Relaxed structures from a DFT study of Cu on Zn's site at the threading mixed (a+c) dislocation in ZnO (P63mc)

They can include metastable forms and reference structures, such as a clean host or a free molecule. Learned potentials proposed many of the starting structures, and made any amorphous part.

The defect in the dipole's cell (CuO336Zn335, charge +1, net moment 0.2 μB), relaxed in r2SCAN:
672
Lattice="19.4025 -19.5811 2.2742 19.1206 19.5811 -3.3933 0 0 10.4225" pbc="T T T"
O 21.9 9.297 -1.959
O 17.097 12.108 -2.017
O 23.555 12.126 -1.987
O 15.594 14.996 -1.967
O 20.345 12.105 -1.931
Zn 28.378 7.47 -1.758
O 18.888 14.918 -1.829
O 22.131 14.928 -1.819
Zn 13.816 10.287 -1.666
Zn 26.736 10.242 -1.605
O 17.648 17.723 -1.616
O 20.866 17.715 -1.61
Zn 15.459 13.075 -1.471
Zn 25.163 7.483 -1.413
Zn 17.022 10.212 -1.431
Zn 23.517 10.258 -1.384
Zn 25.183 13.055 -1.4
Zn 26.901 4.741 -1.347
Zn 18.697 7.417 -1.312
Zn 21.956 7.453 -1.277
Zn 20.28 10.227 -1.33
Zn 18.711 13.017 -1.306
Zn 21.958 13.04 -1.284
Zn 17.244 15.823 -1.191
Zn 20.523 4.663 -1.101
Zn 23.75 4.677 -1.136
Zn 20.51 15.824 -1.131
Zn 35.73 0.903 -0.986
Zn 28.892 2.082 -1.013
Zn 32.509 1.31 -0.942
Zn 25.757 1.909 -0.895
Zn 19.265 18.618 -0.9
Zn 19.359 1.902 -0.82
Zn 22.561 1.898 -0.827
Zn 30.67 -0.551 -0.739
O 32.882 4.809 -0.728
Zn 21.33 -0.892 -0.485
Zn 24.529 -0.891 -0.511
Zn 27.702 -0.841 -0.524
O 8.452 1.939 -0.515
O 11.653 1.883 -0.53
Zn 34.555 3.764 -0.462
O 7.216 4.704 -0.289
Zn 26.582 -3.671 -0.166
Zn 13.012 0.558 -0.214
O 31.692 -4.405 -0.134
O 10.55 4.623 -0.127
O 9.027 7.476 -0.086
Zn 29.87 -3.554 0.029
Zn 3.642 0.916 0.025
Zn 6.844 0.932 0.012
Zn 10.027 0.877 0.001
O 29.967 4.756 0.08
O 10.694 10.32 0.054
Zn 28.383 -6.434 0.152
Zn 17.032 -3.746 0.151
Zn 5.579 3.734 0.242
O 12.306 7.386 0.166
O 28.28 7.519 0.21
Zn 8.831 3.715 0.305
O 13.867 10.307 0.331
O 13.957 4.404 0.353
Zn 7.362 6.541 0.432
O 26.667 10.29 0.364
Zn 31.618 -6.328 0.463
Zn 12.126 3.575 0.515
Cu 31.675 4.099 0.512
O 15.473 7.361 0.483
O 15.505 13.112 0.519
O 12.342 -4.734 0.646
O 26.893 4.705 0.621
Zn 10.595 6.47 0.601
Zn 29.958 6.637 0.637
O 25.132 7.481 0.555
O 17.056 10.231 0.558
O 20.283 10.242 0.65
O 23.487 10.282 0.589
O 25.125 13.112 0.574
Zn 15.581 -6.583 0.689
O 33.827 -1.734 0.671
O 18.724 7.403 0.675
O 21.957 7.442 0.7
O 18.721 13.054 0.678
O 21.933 13.081 0.694
O 10.741 -7.497 0.81
O 17.254 4.547 0.777
O 23.766 4.641 0.84
Zn 12.232 9.281 0.791
Zn 28.336 9.374 0.824
O 17.264 15.883 0.8
Zn 33.328 -3.65 0.868
O 20.544 4.619 0.884
Zn 13.827 6.327 0.935
O 20.492 15.881 0.852
Zn 14.048 -3.936 1.049
O 35.757 0.995 0.998
O 32.577 1.326 1.031
O 28.959 1.962 0.955
Zn 13.798 12.199 0.957
O 25.798 1.851 1.088
Zn 26.786 6.595 1.104
Zn 15.4 9.266 1.068
Zn 25.124 9.35 1.137
O 19.232 18.685 1.08
O 7.593 -7.475 1.195
Zn 12.422 -6.599 1.229
O 9.297 -4.692 1.22
O 30.613 -0.569 1.21
O 16.168 1.716 1.184
O 19.381 1.828 1.166
O 22.591 1.843 1.156
Zn 28.529 3.836 1.182
Zn 18.657 9.296 1.248
Zn 17.066 12.102 1.202
Zn 15.562 14.948 1.242
Zn 17.078 6.471 1.253
Zn 23.587 6.535 1.33
Zn 21.909 9.323 1.275
Zn 20.333 12.102 1.299
Zn 23.562 12.129 1.251
Zn 10.819 -9.351 1.411
O 27.719 -0.929 1.448
Zn 35.488 -0.929 1.398
Zn 15.586 3.625 1.357
Zn 20.35 6.522 1.376
Zn 18.869 14.886 1.394
Zn 22.115 14.906 1.413
O 6.199 -4.639 1.476
O 11.328 -1.956 1.523
O 21.35 -0.963 1.499
O 24.558 -0.957 1.47
Zn 25.394 3.742 1.489
O 34.476 3.887 1.502
O 14.925 -1.376 1.559
O 18.127 -1.022 1.561
Zn 32.497 -0.645 1.579
Zn 18.907 3.726 1.555
Zn 22.174 3.735 1.584
Zn 17.633 17.661 1.608
Zn 20.842 17.676 1.618
Zn 9.249 -6.58 1.712
O 8.163 -1.827 1.662
O 12.966 0.583 1.741
Zn 10.946 -3.844 1.773
O 23.359 -3.751 1.786
O 26.625 -3.747 1.826
O 4.959 -1.836 1.752
Zn 27.457 1 1.797
Zn 30.708 1.534 1.781
Zn 34.234 1.958 1.8
O 20.138 -3.76 1.864
Zn 17.826 0.906 1.928
Zn 21.001 0.945 1.901
Zn 24.217 0.952 1.866
O 20.121 -14.894 2.034
O 23.348 -14.885 1.956
O 21.906 -6.547 2.035
O 25.149 -6.536 2.007
O 29.957 -3.647 2.034
O 10.045 0.949 1.974
O 3.669 0.958 2.007
O 6.874 0.98 1.992
O 21.895 -12.118 2.112
O 25.144 -12.098 2.081
O 23.569 -9.327 2.1
O 26.833 -9.3 2.141
O 28.422 -6.474 2.141
O 16.968 -3.881 2.112
Zn 7.819 -3.717 2.095
Zn 14.852 0.633 2.108
O 16.956 -14.834 2.245
O 20.339 -9.344 2.211
O 18.694 -6.591 2.23
Zn 4.623 -3.724 2.231
Zn 22.969 -1.852 2.213
Zn 26.169 -1.844 2.211
Zn 29.401 -1.723 2.175
O 5.604 3.778 2.227
Zn 19.834 -18.694 2.337
O 18.685 -12.096 2.287
Zn 19.772 -1.858 2.276
Zn 13.052 -1.46 2.344
Zn 9.824 -0.975 2.349
O 31.304 3.673 2.263
O 8.873 3.777 2.297
Zn 16.59 -1.97 2.376
Zn 6.579 -0.922 2.43
O 7.384 6.577 2.415
Zn 21.754 -15.879 2.542
O 17.114 -9.329 2.488
O 31.677 -6.327 2.467
Zn 21.771 -4.647 2.528
Zn 24.991 -4.63 2.498
Zn 3.354 -0.939 2.474
O 12.207 3.671 2.52
O 15.479 -12.071 2.625
Zn 28.285 -4.549 2.617
Zn 33.013 4.648 2.593
O 10.636 6.503 2.589
O 29.85 6.538 2.602
Zn 18.563 -15.904 2.665
Zn 23.531 -13.058 2.676
Zn 25.201 -10.235 2.732
Zn 23.539 -7.444 2.676
Zn 26.781 -7.405 2.714
O 15.489 -6.542 2.653
Zn 18.634 -4.694 2.71
Zn 11.73 1.741 2.688
Zn 2.067 1.852 2.73
Zn 5.275 1.882 2.703
Zn 8.487 1.874 2.716
Zn 20.317 -13.08 2.774
Zn 21.98 -10.269 2.773
Zn 28.44 -10.227 2.833
Zn 20.351 -7.474 2.796
O 12.273 9.283 2.788
O 28.26 9.319 2.793
O 13.918 -9.3 2.909
Zn 30.031 -7.356 2.913
O 13.844 -3.668 2.9
O 33.403 -3.577 2.876
Zn 7.232 4.676 2.934
O 13.879 6.323 2.939
Zn 17.144 -13.042 3.024
Zn 18.779 -10.259 2.965
Zn 31.591 -4.407 3.047
O 13.852 12.195 2.959
O 12.311 -12.033 3.117
Zn 17.166 -7.468 3.093
Zn 10.532 4.582 3.084
O 26.704 6.515 3.074
Zn 9.004 7.473 3.132
O 15.44 9.247 3.065
O 25.082 9.313 3.107
O 12.33 -6.505 3.196
Zn 15.508 -4.655 3.202
O 28.349 3.692 3.152
O 17.112 6.43 3.243
O 18.674 9.277 3.233
O 17.096 12.109 3.194
O 23.554 12.126 3.224
O 15.593 14.998 3.245
Zn 15.593 -10.242 3.316
Zn 30.014 4.722 3.302
O 23.542 6.478 3.305
O 21.898 9.297 3.252
Zn 10.653 10.327 3.268
O 20.345 12.105 3.28
O 10.728 -9.278 3.378
O 35.455 -0.862 3.377
O 15.648 3.544 3.364
O 20.344 6.476 3.357
Zn 12.242 7.377 3.374
O 18.888 14.918 3.383
O 22.131 14.928 3.392
Zn 13.987 -12.983 3.476
O 32.418 -0.613 3.541
O 25.296 3.648 3.464
O 18.91 3.655 3.546
Zn 13.845 4.404 3.533
Zn 28.361 7.489 3.468
Zn 13.815 10.288 3.545
Zn 14.007 -7.462 3.561
O 22.131 3.659 3.566
Zn 26.73 10.249 3.607
O 17.648 17.723 3.593
O 20.866 17.715 3.601
O 9.162 -6.5 3.679
O 10.807 -3.705 3.737
Zn 15.413 7.354 3.694
Zn 15.458 13.076 3.741
Zn 12.41 -10.201 3.777
O 24.149 0.863 3.849
O 27.366 0.897 3.786
O 30.617 1.347 3.761
O 34.222 2.082 3.774
Zn 25.157 7.483 3.796
Zn 17.021 10.212 3.781
Zn 23.515 10.259 3.827
Zn 25.181 13.057 3.812
Zn 12.515 -4.675 3.897
Zn 33.818 -1.869 3.879
O 17.784 0.831 3.905
O 20.954 0.865 3.881
Zn 26.886 4.738 3.875
Zn 18.695 7.417 3.899
Zn 21.954 7.454 3.935
Zn 20.278 10.228 3.881
Zn 18.711 13.017 3.906
Zn 21.957 13.04 3.928
Zn 17.215 4.603 3.985
Zn 17.245 15.823 4.021
Zn 10.838 -7.448 4.056
O 7.733 -3.635 4.067
O 14.772 0.579 4.068
Zn 20.52 4.663 4.109
Zn 23.742 4.677 4.075
Zn 20.51 15.824 4.08
O 4.572 -3.66 4.208
O 22.922 -1.923 4.193
O 26.129 -1.921 4.19
O 29.314 -1.874 4.164
Zn 35.742 0.896 4.227
Zn 28.887 2.091 4.197
O 19.854 -18.64 4.32
O 19.72 -1.934 4.254
O 12.963 -1.323 4.307
O 9.734 -0.884 4.337
Zn 32.552 1.261 4.251
Zn 25.757 1.91 4.314
Zn 19.264 18.618 4.312
Zn 7.632 -7.46 4.439
O 16.589 -2.1 4.353
O 6.512 -0.848 4.412
Zn 16.153 1.854 4.394
Zn 19.359 1.902 4.391
Zn 22.561 1.898 4.384
O 21.763 -15.833 4.523
Zn 9.327 -4.718 4.467
O 21.712 -4.691 4.503
O 24.963 -4.669 4.482
O 3.307 -0.875 4.455
Zn 30.658 -0.534 4.467
O 32.891 4.752 4.533
O 18.547 -15.835 4.641
O 28.292 -4.595 4.617
O 20.296 -13.041 4.748
O 23.533 -13.023 4.655
O 21.955 -10.251 4.747
O 25.205 -10.218 4.713
O 23.516 -7.452 4.654
O 26.793 -7.412 4.702
O 18.537 -4.755 4.678
Zn 6.191 -4.659 4.714
Zn 21.329 -0.893 4.726
Zn 24.527 -0.892 4.701
Zn 27.699 -0.845 4.688
O 2.022 1.908 4.708
O 5.235 1.936 4.683
O 8.452 1.939 4.696
O 11.653 1.883 4.681
O 28.469 -10.212 4.823
O 20.29 -7.487 4.766
Zn 11.25 -2.073 4.764
Zn 14.896 -1.297 4.79
Zn 18.111 -0.912 4.784
Zn 34.591 3.745 4.762
O 18.724 -10.251 4.934
O 30.084 -7.358 4.915
Zn 8.124 -1.876 4.892
O 7.217 4.704 4.922
O 17.089 -13.003 4.99
Zn 23.336 -3.689 5.012
Zn 26.581 -3.673 5.045
Zn 4.928 -1.872 4.981
Zn 13.012 0.558 4.996
Zn 18.278 -17.74 5.088
O 17.071 -7.507 5.06
O 31.692 -4.403 5.077
Zn 20.14 -3.681 5.097
O 10.55 4.623 5.085
O 9.028 7.477 5.125
Zn 23.385 -14.915 5.188
Zn 25.134 -6.487 5.237
O 15.346 -4.768 5.156
Zn 29.871 -3.549 5.238
Zn 3.644 0.915 5.237
Zn 6.844 0.931 5.223
Zn 10.027 0.877 5.212
Zn 20.183 -14.933 5.27
Zn 21.931 -12.122 5.349
Zn 25.152 -12.099 5.311
O 15.505 -10.267 5.283
Zn 23.578 -9.301 5.334
Zn 21.913 -6.496 5.27
O 29.872 4.766 5.257
O 10.694 10.32 5.265
O 13.882 -13.041 5.445
Zn 26.816 -9.278 5.366
Zn 28.383 -6.433 5.363
Zn 17.032 -3.746 5.363
O 12.306 7.386 5.377
O 28.276 7.526 5.434
Zn 17.043 -14.897 5.478
Zn 18.752 -12.116 5.531
Zn 20.377 -9.322 5.452
O 13.895 -7.513 5.525
Zn 18.734 -6.539 5.474
Zn 5.58 3.733 5.453
Zn 8.832 3.715 5.517
O 13.867 10.308 5.542
Zn 31.566 3.95 5.626
O 13.956 4.404 5.564
Zn 7.362 6.541 5.643
O 26.666 10.293 5.576
O 12.316 -10.259 5.743
Zn 17.182 -9.345 5.732
Zn 31.618 -6.327 5.674
Zn 12.126 3.575 5.726
O 15.473 7.361 5.694
O 15.504 13.115 5.731
O 26.863 4.705 5.841
Zn 10.595 6.47 5.812
O 25.123 7.484 5.764
O 17.056 10.232 5.769
O 23.485 10.283 5.801
O 25.124 13.114 5.786
Zn 15.572 -12.129 5.872
Zn 15.58 -6.58 5.9
O 12.345 -4.729 5.858
O 33.827 -1.731 5.88
Zn 29.948 6.623 5.863
O 18.722 7.404 5.886
O 21.954 7.443 5.912
O 20.282 10.243 5.861
O 18.72 13.055 5.889
O 21.933 13.082 5.905
O 10.741 -7.49 6.021
O 17.252 4.547 5.988
Zn 12.232 9.281 6.002
Zn 28.335 9.38 6.04
O 17.263 15.885 6.011
Zn 33.327 -3.647 6.08
O 20.538 4.619 6.095
O 23.751 4.642 6.051
Zn 13.826 6.327 6.146
O 20.491 15.882 6.064
Zn 14.006 -9.354 6.158
O 35.752 0.994 6.212
O 32.571 1.334 6.22
O 28.959 1.977 6.17
Zn 13.798 12.199 6.168
Zn 14.05 -3.928 6.263
O 25.795 1.85 6.298
Zn 26.776 6.598 6.312
Zn 15.399 9.266 6.279
Zn 25.123 9.352 6.349
O 19.232 18.686 6.292
Zn 12.413 -12.101 6.364
O 7.591 -7.47 6.405
Zn 12.422 -6.595 6.439
O 9.296 -4.689 6.431
O 30.616 -0.575 6.418
O 16.167 1.715 6.396
O 19.38 1.827 6.377
O 22.59 1.842 6.368
Zn 28.504 3.852 6.419
Zn 17.065 12.104 6.413
Zn 17.077 6.471 6.464
Zn 23.583 6.537 6.543
Zn 18.656 9.297 6.459
Zn 21.908 9.324 6.487
Zn 20.332 12.103 6.511
Zn 23.562 12.13 6.463
Zn 15.561 14.951 6.452
Zn 10.814 -9.344 6.622
Zn 35.489 -0.93 6.611
Zn 15.584 3.625 6.569
Zn 20.348 6.522 6.587
Zn 18.869 14.887 6.605
Zn 22.114 14.907 6.625
O 6.198 -4.637 6.686
O 11.327 -1.954 6.735
O 21.35 -0.965 6.71
O 24.558 -0.959 6.682
O 27.721 -0.928 6.66
Zn 25.372 3.736 6.702
O 34.527 3.868 6.714
O 14.923 -1.38 6.769
O 18.126 -1.023 6.772
Zn 32.5 -0.645 6.797
Zn 18.903 3.725 6.767
Zn 22.165 3.733 6.796
Zn 17.633 17.664 6.82
Zn 20.842 17.678 6.83
Zn 9.248 -6.577 6.924
O 8.162 -1.826 6.873
Zn 10.946 -3.842 6.984
O 23.358 -3.752 6.997
O 26.625 -3.746 7.037
O 4.958 -1.835 6.963
O 12.966 0.583 6.952
Zn 27.456 1.001 7.004
Zn 30.697 1.491 6.996
Zn 34.221 1.952 7.022
O 18.224 -17.672 7.064
O 20.137 -3.761 7.076
Zn 17.826 0.904 7.139
Zn 21 0.944 7.111
Zn 24.215 0.95 7.078
O 20.128 -14.893 7.243
O 23.35 -14.885 7.166
O 21.905 -6.548 7.246
O 25.149 -6.536 7.218
O 29.957 -3.647 7.244
O 10.046 0.95 7.185
O 3.668 0.958 7.219
O 6.874 0.981 7.203
O 21.895 -12.118 7.323
O 25.145 -12.098 7.292
O 23.569 -9.327 7.311
O 16.967 -3.883 7.324
Zn 7.818 -3.716 7.306
Zn 14.853 0.632 7.319
O 16.966 -14.835 7.444
O 20.338 -9.345 7.422
O 26.833 -9.299 7.352
O 18.692 -6.594 7.441
O 28.422 -6.474 7.352
Zn 4.622 -3.724 7.442
Zn 22.968 -1.853 7.425
Zn 26.17 -1.843 7.423
Zn 29.4 -1.725 7.389
O 5.606 3.778 7.438
O 18.684 -12.098 7.498
Zn 19.771 -1.86 7.487
O 31.394 3.644 7.472
O 8.874 3.777 7.508
Zn 19.839 -18.697 7.551
Zn 16.588 -1.972 7.587
Zn 13.05 -1.457 7.556
Zn 9.823 -0.974 7.561
Zn 6.579 -0.922 7.642
O 7.384 6.577 7.627
O 17.111 -9.334 7.699
O 31.677 -6.326 7.678
Zn 21.771 -4.647 7.739
Zn 24.991 -4.63 7.709
Zn 3.353 -0.939 7.686
O 12.207 3.671 7.731
Zn 21.758 -15.88 7.753
O 15.478 -12.083 7.837
Zn 28.285 -4.549 7.828
Zn 33.056 4.645 7.76
O 10.636 6.503 7.801
O 29.873 6.498 7.831
Zn 18.571 -15.903 7.872
Zn 23.532 -13.058 7.887
Zn 25.201 -10.235 7.943
Zn 23.539 -7.444 7.888
Zn 26.782 -7.405 7.925
O 15.487 -6.547 7.865
Zn 18.633 -4.696 7.921
Zn 11.731 1.741 7.9
Zn 2.066 1.852 7.941
Zn 5.274 1.882 7.914
Zn 8.487 1.874 7.927
Zn 20.318 -13.08 7.985
Zn 21.98 -10.268 7.984
Zn 28.44 -10.227 8.045
Zn 20.351 -7.474 8.007
O 12.274 9.282 7.999
O 28.267 9.308 8.007
O 13.916 -9.309 8.123
Zn 30.031 -7.356 8.124
O 13.845 -3.67 8.115
O 33.402 -3.571 8.088
Zn 7.233 4.676 8.146
Zn 17.146 -13.049 8.237
Zn 18.778 -10.261 8.176
O 13.88 6.323 8.15
O 13.853 12.194 8.17
O 12.302 -12.053 8.328
Zn 17.165 -7.473 8.304
Zn 31.591 -4.406 8.258
Zn 10.533 4.582 8.295
O 26.707 6.518 8.281
Zn 9.005 7.473 8.343
O 15.441 9.246 8.276
O 25.084 9.312 8.319
O 12.331 -6.508 8.407
Zn 15.507 -4.66 8.414
O 28.401 3.718 8.393
O 18.675 9.277 8.444
Zn 15.591 -10.251 8.528
Zn 30.12 4.668 8.531
O 17.113 6.43 8.454
O 23.547 6.478 8.518
Zn 10.653 10.326 8.479
O 10.731 -9.282 8.589
O 35.458 -0.859 8.589
O 15.648 3.544 8.576
O 20.346 6.476 8.568
Zn 12.243 7.376 8.585
Zn 13.984 -12.999 8.673
O 25.309 3.651 8.678
Zn 13.846 4.404 8.745
Zn 14.005 -7.469 8.772
O 32.428 -0.592 8.756
O 18.912 3.656 8.758
O 22.136 3.661 8.779
O 9.164 -6.502 8.892
O 10.807 -3.706 8.948
Zn 15.414 7.354 8.906
Zn 12.407 -10.217 8.987
O 27.364 0.9 8.991
O 30.594 1.312 8.957
O 34.204 2.086 8.996
Zn 12.514 -4.678 9.107
Zn 33.817 -1.858 9.093
O 17.784 0.831 9.117
O 20.955 0.865 9.092
O 24.149 0.864 9.06
Zn 17.216 4.603 9.197
Zn 10.839 -7.451 9.268
O 7.734 -3.635 9.279
O 14.772 0.578 9.278
O 4.572 -3.659 9.42
O 22.923 -1.922 9.404
O 26.131 -1.918 9.402
O 29.314 -1.88 9.377
O 19.853 -18.641 9.533
O 19.72 -1.934 9.465
O 12.963 -1.323 9.519
O 9.734 -0.884 9.548
O 16.589 -2.1 9.564
O 6.512 -0.848 9.623
Zn 16.153 1.854 9.605
O 21.769 -15.834 9.734
Zn 7.631 -7.458 9.651
Zn 9.328 -4.719 9.678
O 21.713 -4.691 9.715
O 24.963 -4.668 9.693
O 3.307 -0.874 9.666
O 18.562 -15.837 9.848
O 28.291 -4.597 9.828
O 23.535 -13.023 9.866
O 25.205 -10.218 9.924
O 23.516 -7.452 9.865
O 26.793 -7.412 9.913
O 18.538 -4.755 9.889
Zn 6.191 -4.658 9.926
O 2.019 1.909 9.919
O 5.234 1.937 9.894
O 20.3 -13.041 9.96
O 21.956 -10.25 9.958
O 28.469 -10.212 10.034
O 20.291 -7.486 9.977
Zn 11.25 -2.074 9.976
Zn 14.896 -1.298 10.003
Zn 18.111 -0.912 9.995
O 18.727 -10.249 10.145
O 30.084 -7.359 10.126
Zn 8.124 -1.876 10.104
O 17.096 -13.004 10.203
Zn 23.337 -3.688 10.224
Zn 4.928 -1.871 10.193
Zn 18.274 -17.739 10.296
O 17.073 -7.507 10.271
Zn 20.14 -3.681 10.308
Zn 23.388 -14.915 10.4
Zn 25.134 -6.486 10.448
O 15.348 -4.771 10.368
Zn 20.192 -14.933 10.483
Zn 25.153 -12.098 10.522
O 15.509 -10.267 10.494
Zn 23.579 -9.3 10.545
Zn 21.914 -6.495 10.481
O 13.891 -13.04 10.633
Zn 21.934 -12.121 10.561
Zn 26.817 -9.278 10.578
Zn 17.071 -14.896 10.702
Zn 18.757 -12.113 10.741
Zn 20.379 -9.321 10.663
O 13.895 -7.516 10.736
Zn 18.734 -6.539 10.685
Zn 17.184 -9.344 10.943
O 12.318 -10.27 10.953
Zn 15.574 -12.131 11.081
Zn 14.006 -9.358 11.366
Zn 12.427 -12.115 11.574
O 18.218 -17.67 12.273
